Calculated properties

A neutral scandium-on-copper antisite in orthorhombic ScPdCu (Cmcm, No. 63) (36 atoms per supercell) was studied in HSE06 hybrid DFT, where its average DOS within approximately ±0.4 eV of the Fermi level equals 0.485 states/eV per atom.
Within r2SCAN+D3(BJ)-ATM, Pd2Ge (P31m) is found to have an average DOS within approximately ±0.4 eV of the Fermi level of 0.221 states/eV per atom.
A neutral selenium-site vacancy (site 6 of 8) in monoclinic TaSn2PtSe8 (Pm, No. 6) (36 atoms per supercell) was studied in rVV10, where its average DOS within approximately ±0.4 eV of the Fermi level equals 0.266 states/eV per atom.
Within HSEsol, the (11-20) surface of rhombohedral CdIn4Sb4S (R3m, No. 160) (9.1 Å thick film) is found to have a valence band maximum below the vacuum level of 5.13 eV.
Within HSE12+SOC, a (100) slab of Sr2ZnPAs (≈14-Å-thick layer with the outermost P substituted by N, indices in the ordered crystal's lattice basis) is found to have a valence band maximum below the vacuum level of 3.08 eV.
Within DFT (PBEsol), the (11-20) surface of trigonal Pt3NiAl5 (P3m1, No. 156) (8.3 Å thick film) is found to have a work function of 4.68 eV.
Within DFT (PBEsol), tetragonal TiVAs (P4/nmm, No. 129) is found to have a heat of formation of -0.82 eV atom⁻¹.
Within r2SCAN meta-GGA, an indium substitutional on scandium (site 2 of 2) in orthorhombic Sc2AlN3 (Pmmn, No. 59) (1 out of 16) is found to have a substitutional energy of 4.89 eV.
A neutral Ni vacancy (site 3 of 3) in Co3Ni5 (P2/m) (32-atom cell) was studied in DFT (PBEsol), where its average DOS within approximately ±0.4 eV of the Fermi level equals 1.195 states/eV per atom, its spin polarisation in the vicinity of the Fermi level equals -65.94 %, its total magnetic moment per cell equals 32.48 μ_B and its maximum local spin moment equals 1.774 μ_B.
Within BEEF-vdW, Hf substituting for Ta in TaMnPd6 (P4/mmm) (1 in 4) is found to have an average DOS within approximately ±0.4 eV of the Fermi level of 0.483 states/eV per atom, a spin polarisation in the vicinity of the Fermi level of 17.49 %, a total magnetic moment per cell of 17.8 μ_B and a maximum local spin moment of 4.010 μ_B.
A tin substitutional on platinum in L11 PtCu (R-3m, No. 166) (1 out of 16) was studied in DFT (PBEsol), where its average DOS within approximately ±0.4 eV of the Fermi level equals 0.507 states/eV per atom.
Within rMS-RPBEl, a neutral Cu-on-Sn antisite in Pd2CuSn (P4/mmm) (32-atom cell) is found to have an average DOS within approximately ±0.4 eV of the Fermi level of 0.395 states/eV per atom.